DFT results

With HSE06@PBE, we obtain for monoclinic Cd5S4Se (Cm) a calculated smallest direct gap of 1.744 eV.
With RPBE, we obtain for tetragonal HfTiO4 (I41/a) a calculated smallest direct gap of 3.381 eV.
With HSE06@PBE, we obtain for trigonal GeSi2 (P-3m1) (ε_[1-100] = +2.4%, uniaxial) a calculated smallest direct gap of 1.599 eV.
Calculations on a free-standing 2D crystal of GaS with PBE yield a calculated smallest direct gap of 2.512 eV.
With HSE06@PBE, we obtain for monoclinic CsH2SbO4 (P21) (-1.5% isotropic strain within the (001) plane) a calculated smallest direct gap of 4.604 eV.
Calculations on In4P2AsSb (P-4m2) (-0.75% biaxial strain in the (001) plane) with HSE06 yield a calculated smallest direct gap of 0.420 eV.
In experiments on La2O3 (C-form, Ia-3), the optical gap is 5.6 eV (film, onset of strong absorption, UV absorption edge). With r2SCAN, we obtain for hexagonal La2O3 (P-3m1) (-2% uniaxial strain along [0001]) a calculated smallest direct gap of 4.391 eV.
With HSE03, we obtain for α-BeCl2 (Ibam) (+2.4% isotropic strain within the (001) plane) a calculated smallest direct gap of 7.963 eV.
With PW91, we obtain for hexagonal ScAlN2 (P-6m2) (+1.5% shear deformation between [1-100] and [0001]) a calculated smallest direct gap of 2.032 eV.
With HSE06@PBE, we obtain for rhombohedral CdZnSeTe (R3m) (ε_[1-100] = +0.5%, uniaxial) a calculated smallest direct gap of 1.512 eV.
With HSE06@PBE, we obtain for trigonal PbSbAsO6 (P312) (+2% isotropic strain within the (0001) plane) a calculated smallest direct gap of 3.226 eV.
With PBE, we obtain for orthorhombic AgCuHgI4 (P222) a calculated smallest direct gap of 0.611 eV.
Calculations on Pb2ZrHfO6 (I4mm) with PBEsol yield a calculated smallest direct gap of 2.571 eV.
With r2SCAN, we obtain for rhombohedral Cu3NbSe3S (R3m) a calculated smallest direct gap of 2.027 eV.
Calculations on trigonal Y2InGa3N6 (P31m) (-3% biaxial (0001) strain at constant perpendicular cell length) with PBEsol yield a calculated smallest direct gap of 1.573 eV.
With TASK, we obtain for trigonal ScBN2 (P3m1) a calculated smallest direct gap of 3.025 eV.